| Formula | Symmetry | Functional | Result |
|---|---|---|---|
| CaRh2IrGa4 | R-3m | r2SCAN meta-GGA | Fermi-level DOS including spin-orbit effects 0.42 per eV per atom |
| Ta$_3$V$_2$W$_4$ | P$\bar{3}$m1 | r2SCAN meta-GGA | Fermi-level DOS including spin-orbit effects 0.88 per eV per atom; SOC-corrected cohesive energy 6.94 eV per atom |